Calculated properties

amorphous In-Ga-Zn oxide (In:Ga:Zn = 2:1:3), O atom (bonded to 1 In and 3 Zn at 1.93 to 2.20 Å), defect-free, quenched sample 7 / r²SCAN (remark: such values missed their lab check; a learned potential made the glass) / oxygen-17 quadrupolar coupling C_Q: -1.68 MHz / electric-field-gradient (EFG) asymmetry η: 0.62
amorphous Ga-Zn oxide (Ga:Zn = 5:1), O atom (bonded to 3 Ga; 2.99 Å from the defect) (the higher in coupling of 2 such) at interstitial H (charge -1; as H on metal; nearest metals Ga at 1.6 Å, Zn at 1.9 Å, Ga at 3.0 Å, Ga at 3.2 Å and Ga at 3.2 Å) / r²SCAN (remark: such values missed their lab check; a learned potential made the glass; usually not the lowest form at this charge) / oxygen-17 quadrupolar coupling C_Q: 4.53 MHz / electric-field-gradient (EFG) asymmetry η: 0.69
amorphous In-Ga oxide (In:Ga = 1:2), O atom (bonded to 1 In and 2 Ga; 3.91 Å from the defect) at an O vacancy (charge +2; the missing O was bonded to 2 In and 1 Ga; nearest metals Ga at 2.0 Å, In at 2.1 Å, In at 2.5 Å, In at 3.0 Å and In at 3.2 Å) / LAK on r²SCAN geometries (remark: such values missed their lab check; a learned potential made the glass) / oxygen-17 quadrupolar coupling C_Q: 3.61 MHz
amorphous indium gallium zinc oxide with an atomic ratio of In:Ga:Zn = 2:1:1, O atom (bonded to 2 In, 1 Ga and 1 Zn; 2.74 Å from the defect) at an O vacancy holding one H (charge +1; as H on metal; the missing O was bonded to 1 In and 2 Ga; nearest metals Ga at 1.7 Å, Ga at 2.2 Å, In at 2.3 Å, In at 3.0 Å and Zn at 3.4 Å) / r²SCAN (remark: such values missed their lab check; a learned potential made the glass) / oxygen-17 quadrupolar coupling C_Q: -1.93 MHz / electric-field-gradient (EFG) asymmetry η: 0.71
In2O3 with an amorphous structure, O atom (bonded to 3 In at 2.06 to 2.14 Å) (the higher in coupling of 2 such), non-defective cell, melt-quench realization 6 / HSE06 on r²SCAN geometries (remark: such values missed their lab check; a learned potential made the glass) / oxygen-17 quadrupolar coupling C_Q: 5.48 MHz
amorphous In-Ga-Zn oxide (In:Ga:Zn = 1:4:1), O atom (bonded to 2 In and 2 Zn; to 2 In and 1 Zn without the defect; 3.49 Å from the defect) at interstitial H (charge -1; as a hydroxyl; nearest metals Zn at 2.7 Å, In at 2.7 Å, In at 3.1 Å, Zn at 3.2 Å and Ga at 3.3 Å) / r²SCAN (remark: such values missed their lab check; a learned potential made the glass; metals trap two of the electrons, and in HSE06 such forms are almost never as stable as charge +1) / oxygen-17 quadrupolar coupling C_Q: 1.71 MHz / electric-field-gradient (EFG) asymmetry η: 0.59
amorphous indium gallium zinc oxide with an atomic ratio of In:Ga:Zn = 1:2:1, O atom (bonded to 1 In and 2 Ga; 3.23 Å from the defect) at an O vacancy (charge 0; the missing O was bonded to 1 In, 1 Ga and 1 Zn; nearest metals Ga at 1.7 Å, Zn at 1.7 Å, In at 2.9 Å, Ga at 3.1 Å and Ga at 3.2 Å) / HSE06 on r²SCAN geometries (remark: such values missed their lab check; a learned potential made the glass; includes a lasting rearrangement of the glass) / oxygen-17 quadrupolar coupling C_Q: 6.88 MHz
amorphous oxide of In and Ga in the atomic ratio 1:1, O atom (bonded to 2 In and 1 Ga at 1.80 to 2.18 Å), non-defective cell, melt-quench realization 5 / r²SCAN (remark: such values missed their lab check; a learned potential made the glass) / oxygen-17 quadrupolar coupling C_Q: 4.50 MHz / electric-field-gradient (EFG) asymmetry η: 0.75
amorphous Ga-Zn oxide (Ga:Zn = 1:2), O atom (neighbours Ga at 1.83 Å (which has 5 O), Zn at 1.86 Å (4 O), Zn at 2.01 Å (4 O); 2.68 Å from the defect) at an O vacancy holding one H (charge -1; as H on metal; the missing O was bonded to 4 Zn; nearest metals Zn at 1.7 Å, Zn at 2.0 Å, Zn at 2.3 Å, Zn at 2.7 Å and Zn at 3.3 Å) / LAK on r²SCAN geometries (remark: such values missed their lab check; a learned potential made the glass; it may ionize in a larger cell; metals trap two of the electrons, and in HSE06 such forms are almost never as stable as charge +1; includes a lasting rearrangement of the glass) / oxygen-17 quadrupolar coupling C_Q: -2.68 MHz / electric-field-gradient (EFG) asymmetry η: 0.85
amorphous indium gallium zinc oxide with an atomic ratio of In:Ga:Zn = 1:3:6, O atom (bonded to 2 Ga and 1 Zn; 2.49 Å from the defect) at an O vacancy (charge +2; the missing O was bonded to 2 Ga and 1 Zn; nearest metals Ga at 1.6 Å, Ga at 2.0 Å, Zn at 2.4 Å, Ga at 3.3 Å and Zn at 3.3 Å) / HSE06 on r²SCAN geometries (remark: such values missed their lab check; a learned potential made the glass; includes a lasting rearrangement of the glass) / oxygen-17 quadrupolar coupling C_Q: 4.96 MHz
amorphous indium gallium zinc oxide with an atomic ratio of In:Ga:Zn = 2:3:1, O atom (bonded to 1 In, 1 Ga and 1 Zn; 2.85 Å from the defect) at an O vacancy holding two H (charge +2; as one H on metal and a hydroxyl; the missing O was bonded to 2 In and 1 Ga; nearest metals Ga at 1.8 Å, In at 2.1 Å, In at 2.5 Å, Ga at 2.9 Å and Zn at 3.1 Å) / r²SCAN (remark: such values missed their lab check; a learned potential made the glass) / oxygen-17 quadrupolar coupling C_Q: 6.01 MHz / electric-field-gradient (EFG) asymmetry η: 0.58
amorphous Ga-Zn oxide (Ga:Zn = 1:1), O atom (bonded to 2 Ga and 1 Zn; 2.87 Å from the defect) at an O vacancy (charge +2; the missing O was bonded to 2 Ga and 1 Zn; nearest metals Ga at 3.0 Å, Zn at 3.0 Å, Ga at 3.0 Å, Ga at 3.0 Å and Ga at 3.7 Å) / LAK on r²SCAN geometries (remark: such values missed their lab check; a learned potential made the glass; includes a lasting rearrangement of the glass) / oxygen-17 quadrupolar coupling C_Q: 3.66 MHz